Calculated properties

We ran r2SCAN on InZr4N3 (P63/mmc) and found that its ΔHf is -1.59 eV per atom.

When Cd2SiAs4 (Pnma) is calculated with r2SCAN, the ΔHf is -0.17 eV per atom.

We ran r²SCAN+rVV10 on CuGeAsTe (R3m) and found that its ΔHf is -0.04 eV per atom.

We ran r2SCAN on the Sr-Ni-Sn compound Sr2Ni9Sn (Cmmm) and found that its ΔHf is -0.04 eV per atom.

When the Ce-Ir-Cd compound CeIrCd2 (Cmcm) is calculated with r2SCAN, the ΔHf is -0.48 eV per atom.

We ran HSE06 on KCdI3 (potassium cadmium iodide) (C2/c) and found that its ΔHf is -1.09 eV per atom.

When Sc2ZrN2 (scandium zirconium nitride) (Immm) is calculated with r²SCAN+rVV10, the ΔHf is -1.74 eV per atom.

We ran PBEsol on the Ba-Pd-Cd compound Ba3PdCd3 (Imm2) and found that its ΔHf is -0.36 eV per atom.

When InAl2Sb3 (indium aluminum antimonide) (Cc) is calculated with r²SCAN+rVV10, the ΔHf is -0.23 eV per atom.

We ran r²SCANh on Sc3AlO6 (scandium aluminum oxide) (R-3) and found that its ΔHf is -3.76 eV per atom.

We ran r2SCAN on Sc3Hf2Sb3 (P63/mcm) and found that its ΔHf is -0.82 eV per atom.

When Zr3TeCl7 (P3m1) is calculated with r²SCAN+rVV10, the ΔHf is -1.96 eV per atom.

We ran r2SCAN on Li5Mn6O12 (P1) and found that its ΔHf is -2.16 eV per atom.

We ran r²SCAN+rVV10 on Zr5Ge3 (P63/mcm) and found that its ΔHf is -0.90 eV per atom.

We ran r2SCAN on TlCu6S4 (I4/mmm) and found that its ΔHf is -0.26 eV per atom.

When the Mg-Ir-Al compound Mg2IrAl (P6_3/mmc) is calculated with r2SCAN, the ΔHf is -0.57 eV per atom.